Calculated properties

Q: What does r2SCAN with HSE06 band edges give for S_O in tetragonal Ge3O4 (#135) (8g site at (0.33, 0.83, 0.25), under growth conditions most favorable to the defect) (remark: further charges may be stable)?
A: The formation energy E_f of the defect with charge +1 for a Fermi level at the top of the valence band is 0.75 eV.

Task: estimate the r2SCAN with HSE06 band edges result for Cl on O's site in CaGe2O5 (P-1) (site 2i at 0.38 0.23 0.07, in the growth that favours it most).
Answer: formation energy E_f of the defect with charge +1 for a Fermi level at the top of the valence band -0.85 eV

Task: estimate the r2SCAN with HSE06 band edges result for Gd on Si's site in zinc-blende GeSi (F-43m) (in the growth that favours it most).
Answer: formation energy E_f of the defect with charge +1 for a Fermi level at the top of the valence band 3.58 eV and formation energy E_f of the defect with charge 0 for a Fermi level at the top of the valence band 3.89 eV

Task: estimate the r2SCAN with HSE06 band edges result for Ge_B in tetragonal BLiO2 (growth conditions giving the lowest defect formation energy).
Answer: formation energy E_f of the defect with charge +1 for a Fermi level at the top of the valence band -2.31 eV

Task: estimate the r2SCAN with HSE06 band edges result for S_N in monoclinic La3NOS2 (#12) (growth conditions giving the lowest defect formation energy) (remark: further charges may be stable).
Answer: formation energy E_f of the defect with charge +1 for a Fermi level at the top of the valence band -1.30 eV and formation energy E_f of the defect with charge 0 for a Fermi level at the top of the valence band 1.58 eV

Q: What does r2SCAN with HSE06 band edges give for Ni_Y in monoclinic LaO12Y7 (#15) (at (0.22, 0.25, 0.72), Wyckoff 8f, defect E_form minimized over allowed chemical potentials) (remark: further charges may be stable)?
A: The formation energy E_f of the defect with charge +3 for a Fermi level at the top of the valence band is -0.10 eV, the formation energy E_f of the defect with charge +2 for a Fermi level at the top of the valence band is 0.42 eV and the formation energy E_f of the defect with charge +1 for a Fermi level at the top of the valence band is 1.39 eV.

Q: What does r2SCAN with HSE06 band edges give for La_Ba in triclinic Al10B12Ba8O41 (#2) (2i site at (0.3, 0.93, 0.85), under the growth conditions most favorable for the defect) (remark: further charges may be stable)?
A: The formation energy E_f of the defect with charge +1 for a Fermi level at the top of the valence band is -3.51 eV, the formation energy E_f of the defect with charge -1 for a Fermi level at the top of the valence band is 7.61 eV and the formation energy E_f of the defect with charge -2 for a Fermi level at the top of the valence band is 14.09 eV.

Task: estimate the r2SCAN with HSE06 band edges result for Pb_Bi in Aurivillius-phase Bi2CaO9Ta2 (#36) (growth conditions giving the lowest defect formation energy).
Answer: formation energy E_f of the defect with charge +1 for a Fermi level at the top of the valence band -0.30 eV

Q: What does r2SCAN+rVV10 with HSE06 band edges give for Nb_Ti in alpha-BrNTi (reservoirs: phases into which the host would decompose) (remark: further charges may be stable)?
A: The formation energy E_f of the defect with charge +1 for a Fermi level at the top of the valence band is -1.43 eV and the formation energy E_f of the defect with charge 0 for a Fermi level at the top of the valence band is 0.16 eV.

Q: What does r2SCAN with HSE06 band edges give for Nb_W in orthorhombic O12Sc2W3 (8d site (0.14, 0.4, 0.38), growth conditions most favorable to the defect)?
A: The formation energy E_f of the defect with charge +2 for a Fermi level at the top of the valence band is -0.07 eV, the formation energy E_f of the defect with charge 0 for a Fermi level at the top of the valence band is 3.06 eV and the formation energy E_f of the defect with charge -1 for a Fermi level at the top of the valence band is 4.34 eV.

Q: What does r2SCAN with HSE06 band edges give for Pb_Zr in tetragonal O6Pb2TiZr (#99) (growth conditions giving the lowest defect formation energy)?
A: The formation energy E_f of the defect with charge 0 for a Fermi level at the top of the valence band is 0.80 eV.

Q: What does r2SCAN with HSE06 band edges give for Ni on Te's site in CaTe2O5 (P21/c) (site 4e at 0.35 0.14 0.49, in the growth that favours it most)?
A: The formation energy E_f of the defect with charge +2 for a Fermi level at the top of the valence band is 0.10 eV.

Task: estimate the r2SCAN with HSE06 band edges result for Sb_Sn in monoclinic BaO8P2Sn (#12) (growth conditions giving the lowest defect formation energy).
Answer: formation energy E_f of the defect with charge 0 for a Fermi level at the top of the valence band 0.99 eV

Task: estimate the r2SCAN with HSE06 band edges result for Pb on Bi's site in Bi2MgO4 (C2/m) (in the growth that favours it most).
Answer: formation energy E_f of the defect with charge +1 for a Fermi level at the top of the valence band 0.18 eV

Q: What does r2SCAN with HSE06 band edges give for vanadium replacing zirconium in wadeite (K2O9Si3Zr) (growth conditions giving the lowest defect formation energy)?
A: The formation energy E_f of the defect with charge +1 for a Fermi level at the top of the valence band is -2.20 eV, the formation energy E_f of the defect with charge 0 for a Fermi level at the top of the valence band is 0.28 eV, the formation energy E_f of the defect with charge -1 for a Fermi level at the top of the valence band is 4.21 eV and the formation energy E_f of the defect with charge -2 for a Fermi level at the top of the valence band is 10.27 eV.

Q: What does r2SCAN with HSE06 band edges give for F on S's site in Nd2Ti2O5S2 (I4/mmm) (in the growth that favours it most) (remark: further charges may be stable)?
A: The formation energy E_f of the defect with charge 0 for a Fermi level at the top of the valence band is 0.59 eV.